* amorphous SiO2 with 4.1 OH per nm², acetone adsorbed, 1.45 nm² cell: ωB97M-V//r2SCAN+rVV10 (remark: not checked against measurements; one patch of a glass that a learned potential made; the slab has a lower form) ΔE_ads for the molecularly adsorbed state (negative = stable) -1.14 eV
* bare W(110), tetrakis(dimethylamido)molybdenum adsorbed on a full inhibitor layer of acetic acid (bound by AcOH → C2H3O2* + ½ H2; 7.4 per nm²), 1.48 nm² cell: r2SCAN+rVV10 (remark: not checked against measurements) ΔE_ads for the molecularly adsorbed state (negative = stable) -0.55 eV
* NH2/NH-terminated amorphous Si3N4 (4.3 NH2/nm², 4.3 NH/nm²), (cyclopentadienyl)tris(dimethylamido)hafnium adsorbed on a full inhibitor layer of acetic acid (bound by AcOH + NH2* → C2H3O2* + NH3; 4.3 per nm²), supercell area of 1.16 nm²: r2SCAN+rVV10 (remark: not checked against measurements; one patch of a glass that a learned potential made; the slab has a lower form) ΔE_ads for the molecularly adsorbed state (negative = stable) -0.88 eV
* a-HfO2 (6.7 OH/nm²), aniline adsorbed, supercell area of 1.19 nm²: optB88-vdW//r2SCAN+rVV10 (remark: not checked against measurements; one patch of a glass that a learned potential made) ΔE_ads for the molecularly adsorbed state (negative = stable) -1.42 eV
* TiN(100) (clean surface), bis(ethylcyclopentadienyl)ruthenium adsorbed on a full inhibitor layer of HCOOH (bound by HCOOH → CHO2* + ½ H2; 5.6 per nm²), supercell area of 1.78 nm²: optB88-vdW//r2SCAN+rVV10 (remark: not checked against measurements) ΔE_ads for the molecularly adsorbed state (negative = stable) -1.01 eV
* clean Ru(0001) surface, (tert-butyl)(dimethylamino)dimethylsilane adsorbed, supercell area of 1.01 nm²: r2SCAN+rVV10 ΔE_ads for the molecularly adsorbed state (negative = stable) -1.36 eV
* amorphous Al2O3 with 7.2 OH per nm², tricarbonyl(trimethylenemethane)ruthenium adsorbed on a full inhibitor layer of ethanol (bound by EtOH + OH* → C2H5O* + H2O; 5.4 per nm²), less one molecule per cell,, 1.11 nm² cell: HSE06-D3(BJ)//r2SCAN+rVV10 (remark: not checked against measurements; one patch of a glass that a learned potential made; the slab has a lower form) ΔE_ads for the molecularly adsorbed state (negative = stable) -0.75 eV